Computed values

[r2SCAN+rVV10] clean (100) surface of TiN, reaction [C6H6N]* + MoOCl4 → Cl* + [C6H6N]MoOCl3 at a full inhibitor layer of aniline (bound by aniline → C6H6N* + ½ H2; 4.5 per nm²), surface cell area 1.78 nm² (remark: an unconfirmed saddle; other bonds change too): partial charge of the reacting Ti atom at the transition state from Bader analysis = 1.94 e, partial charge of the reacting N atom at the transition state from Bader analysis = -1.26 e, partial charge of the reacting Mo atom at the transition state from Bader analysis = 1.85 e, partial charge of the reacting Cl atom at the transition state from Bader analysis = -0.60 e